TaNb4Mo (Cmmm), +2% uniaxial strain along [100] | PET-OMAD-S (machine-learned potential) | mean atomic volume: 17.2 A^3/atom